First-principles data

PET-OMAD-S (machine-learned potential) predicts that Ga2Al2B3Sb7 (I-4m2) (remark: without LO-TO splitting) has a highest Γ-point phonon frequency of 508 cm⁻¹.
PBEsol gives Sc2GaSi2 (P4/mbm) (remark: without LO-TO splitting) a highest Γ-point phonon frequency of 446 cm⁻¹.